Formula  Space group  System  Method  Remark  Result
cubic zinc telluride  F-43m  60° perfect dislocation, b = 1/2⟨110⟩, line direction ⟨110⟩, slip plane (111), lowest-energy core found, periodic dislocation dipole, core separation 20 Å  r2SCAN  not checked against measurements  prelogarithmic elastic factor 0.302 eV/Å; excess volume per unit length (mean of the Te and Zn cores) 2.9 Å³/Å
GaP  F-43m  Frank partial of vacancy type, Burgers vector 1/3⟨111⟩, line along ⟨110⟩, fault plane (111), lowest core structure found, dipole array with cores 17 Å apart  r2SCAN  not checked against measurements  prelogarithmic elastic factor 0.384 eV/Å; excess volume per unit length (mean of the Ga and P cores) 2.9 Å³/Å
hexagonal indium(III) nitride  P63mc  TSD with Burgers vector 1c, b = [0001], line direction [0001], lowest-energy core found, dislocation dipole with 20 Å core separation  r2SCAN  not checked against measurements  prelogarithmic elastic factor 0.824 eV/Å; excess volume per unit length -0.5 Å³/Å
cubic gallium antimonide  F-43m  sessile Lomer edge dislocation, Burgers vector 1/2⟨110⟩, line along ⟨110⟩, glide plane (001), core structure: 5/7 ring, dipole array with cores 22 Å apart  r2SCAN  not checked against measurements; the crystal between the cell's cores is strongly sheared  prelogarithmic elastic factor 0.454 eV/Å; excess volume per unit length (mean of the Ga and Sb cores) 4.0 Å³/Å
cubic boron phosphide  F-43m  Shockley partial of 90° character, Burgers vector 1/6⟨112⟩, line along ⟨110⟩, glide plane (111), core structure: glide set, with the single-period reconstruction, dipole array with cores 16 Å apart  r2SCAN  not checked against measurements  prelogarithmic elastic factor 0.336 eV/Å; excess volume per unit length (mean of the B and P cores) 0.7 Å³/Å
hexagonal silicon carbide  P63mc  (0001) Shockley partial with b = 1/3⟨1-100⟩ and 30° character, 4H polytype, Burgers vector 1/3⟨1-100⟩, line along ⟨11-20⟩, glide plane (0001), core structure: shuffle set, without the glide set's core column, dipole array with cores 17 Å apart  r2SCAN  not checked against measurements  prelogarithmic elastic factor 0.316 eV/Å; excess volume per unit length (mean of the C and Si cores) 3.0 Å³/Å
cubic zinc(II) sulfide  F-43m  60° perfect dislocation, b = 1/2⟨110⟩, line direction ⟨110⟩, slip plane (111), lowest-energy core found, periodic dislocation dipole, core separation 18 Å  r2SCAN  not checked against measurements  prelogarithmic elastic factor 0.341 eV/Å; excess volume per unit length (mean of the S and Zn cores) 1.5 Å³/Å
cubic indium(III) phosphide  F-43m  Shockley partial of 30° character, Burgers vector 1/6⟨112⟩, line along ⟨110⟩, glide plane (111), core structure: glide set, unreconstructed, dipole array with cores 20 Å apart  r2SCAN  not checked against measurements  prelogarithmic elastic factor 0.104 eV/Å; excess volume per unit length (mean of the In and P cores) 1.3 Å³/Å